Calculated properties

Task: estimate the r2SCAN meta-GGA result for the (10-10) surface of hcp Cu (P63/mmc) (6.6 Å film) (remark: doubtful: it includes the strain energy of another functional's geometry).
Answer: surface energy per unit area 1.6 J m⁻²
Experiment gives Cu (Fm-3m) a mean surface energy of 1.72 J/m² (at melting point).

Task: estimate the DFT (PBEsol) result for the (11-20) surface of BaTiNi2Sb2 (R3m) (6.4 Å film).
Answer: mean NN distance 2.515 Å, slab thickness between the outermost nuclei 4.974 Å and shortest nearest-neighbor distance 2.224 Å

Task: estimate the DFT (PBE) result for Cr2TaNbSe8 (Pm) (remark: doubtful: it includes the strain energy of another functional's geometry).
Answer: mixing energy relative to CrTaSe4 and CrNbSe4 in the Pmn21 structure 0.612 meV/atom

Task: estimate the DFT (PBEsol) result for GePt3Si2Ti3 (#189).
Answer: density 10.60 g cm⁻³, mean NN distance 2.493 Å, lattice constant a 6.400 Å, lattice parameter c 3.789 Å and average distance d_avg from Pt to the 12 nearest atoms 2.780 Å